BiTaS$_{2}$Se$_{2}$ (P3m1), at 1.5 GPa
functional: PBE+D3(BJ)
relative volume change: -3.585 %

In$_{2}$Al$_{2}$O$_{3}$S$_{3}$ (R3), at 5 GPa
functional: PBE
relative volume change: -4.777 %

rhenium oxide (Re$_{3}$O$_{4}$) (R$\bar{3}$m), at 3 GPa
functional: PBEsol
relative volume change: -0.893 %

rutile (TiO$_{2}$), at 12 GPa
functional: PBE
relative volume change: -5.051 %

magnesium gallium oxide (Mg$_{4}$Ga$_{2}$O$_{7}$) (P6$_{3}$/mmc), at 16 GPa
functional: PBEsol
relative volume change: -8.598 %

lead hafnium titanium oxide (Pb$_{2}$HfTiO$_{6}$) (P4mm), at 20 GPa
functional: PBE
relative volume change: -11.55 %

niobium vanadium nitride (Nb$_{3}$V$_{2}$N$_{5}$) (R$\bar{3}$m), at 2 GPa
functional: PBEsol
relative volume change: -0.611 %

TiSn2SiO8 (P3m1), at 1 GPa
functional: PBEsol
relative volume change: -1.005 %